Computed values

| Compound | Space group | Method | Result |
|---|---|---|---|
| CaMgSe2 | P4/mmm | r2SCAN meta-GGA | rms thermal displacement of Ca atoms parallel to c at 298 K 0.093 Å; rms displacement of Ca perpendicular to c at 298 K 0.090 Å; rms thermal displacement of Mg atoms parallel to c at 298 K 0.136 Å; rms displacement of Mg perpendicular to c at 298 K 0.140 Å; rms thermal displacement of Se atoms parallel to c at 298 K 0.108 Å; rms displacement of Se perpendicular to c at 298 K 0.103 Å |
| GdTa3O9 | C2/m | r2SCAN meta-GGA | RMS atomic displacement (O, a axis, 298 K) 0.073 Å; √⟨u_b²⟩ of O at 298 K 0.082 Å; rms thermal displacement of O atoms parallel to c at 298 K 0.073 Å |
| F6MgSrZn | P-31c | r2SCAN meta-GGA | rms thermal displacement of Sr atoms parallel to c at 298 K 0.083 Å; rms displacement of Sr perpendicular to c at 298 K 0.104 Å; rms thermal displacement of Mg atoms parallel to c at 298 K 0.106 Å; rms displacement of Mg perpendicular to c at 298 K 0.090 Å; rms thermal displacement of Zn atoms parallel to c at 298 K 0.109 Å; rms displacement of Zn perpendicular to c at 298 K 0.089 Å |
| K2Mo2O7 | P-1 | r2SCAN meta-GGA | RMS atomic displacement (O, a axis, 298 K) 0.145 Å; √⟨u_b²⟩ of O at 298 K 0.131 Å; rms thermal displacement of O atoms parallel to c at 298 K 0.147 Å |
| InAlO2 | R-3m | r2SCAN meta-GGA | rms thermal displacement of In atoms parallel to c at 298 K 0.073 Å; rms displacement of In perpendicular to c at 298 K 0.072 Å; rms thermal displacement of Al atoms parallel to c at 298 K 0.063 Å; rms displacement of Al perpendicular to c at 298 K 0.057 Å; rms thermal displacement of O atoms parallel to c at 298 K 0.062 Å; rms displacement of O perpendicular to c at 298 K 0.064 Å |
| GeRhTa | Pnma | r2SCAN meta-GGA | RMS atomic displacement (Ge, a axis, 298 K) 0.065 Å; √⟨u_b²⟩ of Ge at 298 K 0.061 Å; rms thermal displacement of Ge atoms parallel to c at 298 K 0.063 Å |
| Y2TeO6 | P21/c | r2SCAN meta-GGA | RMS atomic displacement (O, a axis, 298 K) 0.084 Å; √⟨u_b²⟩ of O at 298 K 0.082 Å; rms thermal displacement of O atoms parallel to c at 298 K 0.092 Å |
| KNaSe | Pnma | r²SCAN+rVV10 | RMS atomic displacement (Se, a axis, 298 K) 0.121 Å; √⟨u_b²⟩ of Se at 298 K 0.115 Å; rms thermal displacement of Se atoms parallel to c at 298 K 0.126 Å |
| barium hexatitanate | P-1 | r2SCAN meta-GGA | RMS atomic displacement (Ba, a axis, 298 K) 0.095 Å; √⟨u_b²⟩ of Ba at 298 K 0.098 Å; rms thermal displacement of Ba atoms parallel to c at 298 K 0.095 Å; RMS atomic displacement (Ti, a axis, 298 K) 0.073 Å; √⟨u_b²⟩ of Ti at 298 K 0.072 Å; rms thermal displacement of Ti atoms parallel to c at 298 K 0.070 Å |
| CdHg3S4 | I-42m | r²SCAN+rVV10 | rms thermal displacement of Hg atoms parallel to c at 298 K 0.199 Å; rms displacement of Hg perpendicular to c at 298 K 0.198 Å; rms thermal displacement of Cd atoms parallel to c at 298 K 0.150 Å; rms displacement of Cd perpendicular to c at 298 K 0.148 Å; rms thermal displacement of S atoms parallel to c at 298 K 0.141 Å; rms displacement of S perpendicular to c at 298 K 0.139 Å |
| Bi2O5Sr2 | P21/m | r2SCAN meta-GGA | RMS atomic displacement (Sr, a axis, 298 K) 0.103 Å; √⟨u_b²⟩ of Sr at 298 K 0.084 Å; rms thermal displacement of Sr atoms parallel to c at 298 K 0.087 Å; RMS atomic displacement (Bi, a axis, 298 K) 0.096 Å; √⟨u_b²⟩ of Bi at 298 K 0.092 Å; rms thermal displacement of Bi atoms parallel to c at 298 K 0.090 Å |
| Ag2CdGeTe4 | I-4 | r²SCAN+rVV10 | rms thermal displacement of Ag atoms parallel to c at 298 K 0.184 Å; rms displacement of Ag perpendicular to c at 298 K 0.194 Å; rms thermal displacement of Cd atoms parallel to c at 298 K 0.159 Å; rms displacement of Cd perpendicular to c at 298 K 0.170 Å; rms thermal displacement of Ge atoms parallel to c at 298 K 0.118 Å; rms displacement of Ge perpendicular to c at 298 K 0.122 Å |
| Rb2Ge2S5 | C2/c | r²SCAN+rVV10 | RMS atomic displacement (Rb, a axis, 298 K) 0.187 Å; √⟨u_b²⟩ of Rb at 298 K 0.188 Å; rms thermal displacement of Rb atoms parallel to c at 298 K 0.167 Å; RMS atomic displacement (Ge, a axis, 298 K) 0.135 Å; √⟨u_b²⟩ of Ge at 298 K 0.134 Å; rms thermal displacement of Ge atoms parallel to c at 298 K 0.137 Å |
| Cd2Na14O9 | P-3 | r2SCAN meta-GGA | rms thermal displacement of Na atoms parallel to c at 298 K 0.114 Å; rms displacement of Na perpendicular to c at 298 K 0.115 Å; rms thermal displacement of Cd atoms parallel to c at 298 K 0.095 Å; rms displacement of Cd perpendicular to c at 298 K 0.089 Å; rms thermal displacement of O atoms parallel to c at 298 K 0.097 Å; rms displacement of O perpendicular to c at 298 K 0.099 Å |
| mariinskite (beryllium chromite) | - | r²SCAN+U | RMS atomic displacement (O, a axis, 298 K) 0.061 Å; √⟨u_b²⟩ of O at 298 K 0.061 Å; rms thermal displacement of O atoms parallel to c at 298 K 0.059 Å |
| Au3BiO6 | C2/m | r2SCAN meta-GGA | RMS atomic displacement (Bi, a axis, 298 K) 0.107 Å; √⟨u_b²⟩ of Bi at 298 K 0.073 Å; rms thermal displacement of Bi atoms parallel to c at 298 K 0.106 Å; RMS atomic displacement (Au, a axis, 298 K) 0.077 Å; √⟨u_b²⟩ of Au at 298 K 0.067 Å; rms thermal displacement of Au atoms parallel to c at 298 K 0.093 Å |